First-principles data

r²SCAN+D3(BJ) predicts that ordered Zr0.5Ti0.5Se2 (P2/m) has a TiSe2–ZrSe2 mixing energy (P-3m1 endmembers as reference) of 20.69 meV per atom.